Simulation summary

- low-density amorphous InGaZnO$_{4}$ (4.75 g/cm³) with one O atom replaced by N, at an O site originally bonded to Ga at 1.82 Å, In at 2.07 Å, In at 2.17 Å: r2SCAN (remark: a learned potential made the glass; not checked against measurements, and a related check on crystals missed; one site in one model) reaction energy of filling the O vacancy (negative if favourable) (from ½N2, charge 0 when empty and -1 when filled, Fermi level at the conduction band minimum) 0.90 eV, reaction energy of filling the O vacancy (negative if favourable) (from ½N2, charge +2 when empty and -1 when filled, Fermi level at the conduction band minimum) -0.47 eV